Computed values

crystal, case, functional, remark, "E_f/atom, referenced to the bulk metal [eV]", energy released per atom on forming the adsorbed cluster from free gas-phase atoms (positive if exothermic) [eV]
Co_2 on the (101) surface of α-cristobalite SiO2 bearing 4.9 Cl atoms per nm², "lowest-energy isomer identified, without surface reaction", rev-vdW-DF2, the same calculation in r2SCAN+rVV10 missed its lab check; rests on an intact structure that is metastable against reacting with the surface, 3.59, 1.58